Computed values

Q: What does r²SCAN give for anti-ThCr2Si2-type Er2BiO2?
A: The density of states at the Fermi level with spin-orbit coupling is 0.10 per eV per atom.

Q: What does r²SCAN give for RhPtZnIn (Pmmm)?
A: The density of states at the Fermi level with spin-orbit coupling is 0.25 per eV per atom.

Q: What does r²SCAN give for HfTi2Zn3 (P-3m1)?
A: The density of states at the Fermi level with spin-orbit coupling is 0.24 per eV per atom and the E_coh (SOC) is 3.51 eV atom⁻¹.

Task: estimate the r2SCAN+rVV10 result for rhombohedral Pd3Te8 (No. 148).
Answer: density of states at the Fermi level with spin-orbit coupling 0.48 per eV per atom

Task: estimate the r²SCAN result for tetragonal PaPu4O10 (No. 87).
Answer: density of states at the Fermi level with spin-orbit coupling 0.48 per eV per atom

Task: estimate the r²SCAN result for orthorhombic Ru3PtGa4 (No. 47).
Answer: density of states at the Fermi level with spin-orbit coupling 0.35 per eV per atom

Task: estimate the r2SCAN+rVV10 result for tetragonal Sn5AsSe4 (No. 87).
Answer: density of states at the Fermi level with spin-orbit coupling 0.30 per eV per atom

Task: estimate the r²SCAN result for tetragonal NbAuZn (No. 107).
Answer: density of states at the Fermi level with spin-orbit coupling 0.32 per eV per atom

Task: estimate the r²SCAN result for Y2Ir2Cu (C2/c).
Answer: density of states at the Fermi level with spin-orbit coupling 0.52 per eV per atom and E_coh (SOC) 5.64 eV atom⁻¹

Task: estimate the r²SCAN result for tetragonal Sc2ZrSn (No. 123).
Answer: density of states at the Fermi level with spin-orbit coupling 0.87 per eV per atom

Task: estimate the r2SCAN+rVV10 result for orthorhombic CaBi2 (No. 63).
Answer: density of states at the Fermi level with spin-orbit coupling 0.31 per eV per atom

Task: estimate the r²SCAN result for hexagonal MgTa4Se8 (No. 194).
Answer: density of states at the Fermi level with spin-orbit coupling 0.23 per eV per atom

Q: What does r2SCAN+rVV10 give for KAmPo2 (R-3m)?
A: The density of states at the Fermi level with spin-orbit coupling is 0.86 per eV per atom.

Q: What does r²SCAN give for orthorhombic Pd5PtIn2 (No. 55)?
A: The density of states at the Fermi level with spin-orbit coupling is 0.73 per eV per atom.

Task: estimate the r2SCAN+rVV10 result for rhombohedral Ho3YIn4Te8 (No. 166).
Answer: density of states at the Fermi level with spin-orbit coupling 0.02 per eV per atom

Q: What does r²SCAN give for monoclinic Pd3SnSb (No. 8)?
A: The density of states at the Fermi level with spin-orbit coupling is 0.36 per eV per atom.

Q: What does r²SCAN give for La3Ir2 (P-3m1)?
A: The density of states at the Fermi level with spin-orbit coupling is 0.65 per eV per atom and the E_coh (SOC) is 5.54 eV atom⁻¹.

Q: What does r²SCAN give for hexagonal Mg4IrPtGe2 (No. 187)?
A: The density of states at the Fermi level with spin-orbit coupling is 0.16 per eV per atom.

Q: What does r²SCAN give for C15 HfW2?
A: The density of states at the Fermi level with spin-orbit coupling is 0.38 per eV per atom and the E_coh (SOC) is 7.23 eV atom⁻¹.

Q: What does r²SCAN give for orthorhombic TiIrAu (No. 63)?
A: The density of states at the Fermi level with spin-orbit coupling is 0.40 per eV per atom.

Q: What does r²SCAN give for orthorhombic TaRh6In5 (No. 65)?
A: The density of states at the Fermi level with spin-orbit coupling is 0.35 per eV per atom.

Q: What does r²SCAN give for orthorhombic Sr2Pt3Ge5 (No. 72)?
A: The density of states at the Fermi level with spin-orbit coupling is 0.33 per eV per atom.

Task: estimate the r²SCAN result for cubic TaNi3S4 (No. 215).
Answer: density of states at the Fermi level with spin-orbit coupling 0.33 per eV per atom and E_coh (SOC) 4.75 eV atom⁻¹

Q: What does r²SCAN give for rhombohedral Tm6BiO12 (No. 148) (remark: 4f levels left out)?
A: The density of states at the Fermi level with spin-orbit coupling is 0.42 per eV per atom.